Computed values

Dy10GeSi9O34 (space group Cm) by DFT-r2SCAN -> volume 13.2 Å³ per atom